{"compound": "Si₃N₄(0001) (β phase, NH₂: 6.0 nm⁻², NH: 6.0 nm⁻²)", "system": "Zr atom (in Cl3Zr; bonded to 3 Cl, and to 4 N of the surface) of the adsorbed product of the step N-H* + ZrCl4 → N-ZrCl3* + HCl, adsorbate coverage of 0.67 per nm²", "method": "r2SCAN ΔSCF on r2SCAN+rVV10 geometries", "remark": "not checked against measurements; the product may have lower forms; less sure, as electrons probably drifted into a level that the hole pulls down; less sure for a transition metal in a compound", "Zr 3d5/2 XPS peak shift in binding energy, referenced to Zr with 4 bonded Cl neighbours in ZrCl₄ vapour [eV]": -3.94, "electronic relaxation part of the zirconium 3d5/2 XPS shift, referenced to Zr attached to 4 Cl in ZrCl₄ vapour [eV]": -1.49}
{"compound": "Si(100)-(2×1), with one Cl on each dimer atom", "system": "Zr atom (in C8H24N4Zr; bonded to 4 N, and to Cl of the surface) of reacted Zr(NMe2)4 (split into C6H18ClN3Zr (with Cl from the slab, with no bond to the surface) and C2H6N (on Si)), coverage 0.85 per nm²", "method": "r2SCAN ΔSCF on r2SCAN+rVV10 geometries", "remark": "not checked against measurements; other products may be lower; less sure for a transition metal in a compound", "core-level Zr 3d5/2 binding-energy shift (relative to Zr bonded to 4 N in gaseous Zr(NMe2)4) [eV]": 0.54, "initial-state part of the Zr 3d5/2 shift (relative to Zr bonded to 4 N in gaseous Zr(NMe2)4) [eV]": 1.67, "final-state (screening) part of the Zr 3d5/2 shift (relative to Zr bonded to 4 N in gaseous Zr(NMe2)4) [eV]": -1.13}
{"compound": "bare monoclinic ZrO2(-111)", "system": "surface Zr atom (bonded to 6 O, and to O of the adsorbate; 1.3 Å below the adsorbate-free surface's top heavy atom) beside intact adsorbed EtOH, coverage 0.75 per nm²", "method": "HSE06 ΔSCF on r2SCAN+rVV10 geometries", "remark": "its lab check passed, but had no case like this; less sure for a transition metal in a compound", "Zr 3d5/2 CLS relative to the substrate component [eV]": 0.07}
{"compound": "bare Rh(111)", "system": "Zr atom (bonded to 3 N and 5 C) of intact adsorbed ZrCp(NMe2)3, coverage 1.01 per nm²", "method": "r2SCAN ΔSCF on r2SCAN+rVV10 geometries", "remark": "not checked against measurements; less sure for a transition metal in a compound", "core-level Zr 3d5/2 binding-energy shift (relative to Zr bonded to 3 N and 5 C in gaseous ZrCp(NMe2)3, after adding the adsorbate-free surface's work function) [eV]": 0.29, "initial-state part of the Zr 3d5/2 shift (relative to Zr bonded to 3 N and 5 C in gaseous ZrCp(NMe2)3, after adding the adsorbate-free surface's work function) [eV]": 2.68, "final-state (screening) part of the Zr 3d5/2 shift (relative to Zr bonded to 3 N and 5 C in gaseous ZrCp(NMe2)3, after adding the adsorbate-free surface's work function) [eV]": -2.39}
{"compound": "hydroxylated α-cristobalite SiO₂(101) (single silanols, 4.9 OH/nm²)", "system": "Zr atom (in C4H13N2OZr; bonded to 2 N and O, and to 2 O of the surface) of the adsorbed product of the step O-Zr(NMe2)3* + H2O → O-Zr(NMe2)2(OH)* + HNMe2 (earlier: Zr(NMe2)4 binds at O-H and loses NMe2 as HNMe2), adsorbate coverage of 0.61 per nm²", "method": "HSE06 ΔSCF on r2SCAN+rVV10 geometries", "remark": "not checked against measurements; the product may have lower forms; less sure for a transition metal in a compound", "core-level Zr 3d5/2 binding-energy shift (relative to Zr bonded to 4 N in gaseous Zr(NMe2)4) [eV]": 1.84}
{"compound": "bare AlN(101̄0) surface", "system": "Zr atom (bonded to 4 Cl, and to 2 N of the surface) of intact adsorbed ZrCl4, adsorbate coverage of 1.08 per nm²", "method": "r2SCAN ΔSCF on r2SCAN+rVV10 geometries", "remark": "not checked against measurements; less sure, as electrons probably drifted into a level that the hole pulls down; less sure for a transition metal in a compound", "Zr 3d5/2 XPS peak shift in binding energy, referenced to Zr with 4 bonded Cl neighbours in ZrCl₄ vapour [eV]": -2.09, "electronic relaxation part of the zirconium 3d5/2 XPS shift, referenced to Zr attached to 4 Cl in ZrCl₄ vapour [eV]": -1.75}
{"compound": "pristine (1̄11) facet of m-HfO₂", "system": "Zr atom (bonded to 4 Cl, and to 2 O of the surface) of intact adsorbed ZrCl4, adsorbate coverage of 0.76 per nm²", "method": "HSE06 ΔSCF on r2SCAN+rVV10 geometries", "remark": "not checked against measurements; partly dissociated, with a bond stretched by over 18%; less sure for a transition metal in a compound", "Zr 3d5/2 XPS peak shift in binding energy, referenced to Zr with 4 bonded Cl neighbours in ZrCl₄ vapour [eV]": -1.77}
{"compound": "clean amorphous InGaZnO₄ surface", "system": "Zr atom (bonded to 4 N, and to 2 O of the surface) of intact adsorbed Zr(NMe2)4, adsorbate coverage of 0.86 per nm²", "method": "r2SCAN ΔSCF on r2SCAN+rVV10 geometries", "remark": "not checked against measurements; one small patch, and a learned potential made the glass; partly dissociated, with a bond stretched by over 18%; less sure for a transition metal in a compound", "core-level Zr 3d5/2 binding-energy shift (relative to Zr bonded to 4 N in gaseous Zr(NMe2)4) [eV]": 2.20, "initial-state part of the Zr 3d5/2 shift (relative to Zr bonded to 4 N in gaseous Zr(NMe2)4) [eV]": 3.13, "final-state (screening) part of the Zr 3d5/2 shift (relative to Zr bonded to 4 N in gaseous Zr(NMe2)4) [eV]": -0.93}
{"compound": "clean α-Al₂O₃(0001) surface", "system": "Zr atom (bonded to 3 N and C, and to 3 O of the surface) of intact adsorbed ZrCp(NMe2)3, adsorbate coverage of 0.73 per nm²", "method": "r2SCAN ΔSCF on r2SCAN+rVV10 geometries", "remark": "not checked against measurements; partly dissociated, with a bond stretched by over 18%; at best metastable, as a reacted form is lower; less sure for a transition metal in a compound", "core-level Zr 3d5/2 binding-energy shift (relative to Zr bonded to 3 N and 5 C in gaseous ZrCp(NMe2)3) [eV]": 1.32, "initial-state part of the Zr 3d5/2 shift (relative to Zr bonded to 3 N and 5 C in gaseous ZrCp(NMe2)3) [eV]": 2.24, "final-state (screening) part of the Zr 3d5/2 shift (relative to Zr bonded to 3 N and 5 C in gaseous ZrCp(NMe2)3) [eV]": -0.92}
{"compound": "gaseous bis(cyclopentadienyl)dimethylzirconium (ZrCp2Me2)", "system": "Zr atom (bonded to 12 C), isolated molecular species", "method": "PBEsol ΔSCF on r2SCAN+rVV10 geometries", "remark": "its lab check passed, but lacked some of these elements; less sure for a transition metal in a compound", "Zr 3d5/2 XPS peak shift in binding energy, referenced to Zr with 4 bonded Cl neighbours in ZrCl₄ vapour [eV]": -3.30}
{"compound": "gaseous zirconium tetrafluoride (ZrF4)", "system": "Zr atom (bonded to 4 F), isolated molecular species", "method": "HSE06 ΔSCF on r2SCAN+rVV10 geometries", "remark": "its lab check passed, but lacked some of these elements; less sure for a transition metal in a compound", "Zr 3d5/2 XPS peak shift in binding energy, referenced to Zr with 4 bonded Cl neighbours in ZrCl₄ vapour [eV]": 1.42}
{"compound": "bare RuAl(110) surface", "system": "Zr atom (bonded to 3 N and 5 C) of intact adsorbed ZrCp(NMe2)3, adsorbate coverage of 1.00 per nm²", "method": "PBEsol ΔSCF on r2SCAN+rVV10 geometries", "remark": "not checked against measurements; less sure for a transition metal in a compound", "core-level Zr 3d5/2 binding-energy shift (relative to Zr bonded to 3 N and 5 C in gaseous ZrCp(NMe2)3, after adding the adsorbate-free surface's work function) [eV]": -0.24}